Computed values

Task: estimate the r2SCAN+rVV10 result for Ag$_{3}$Au$_{4}$ [Immm].
Answer: density ρ 15.45 g cm⁻³, energy relative to competing phases 2 meV atom⁻¹, E$_{coh}$ 3.61 eV per atom and density of states at the Fermi level 0.24 per eV per atom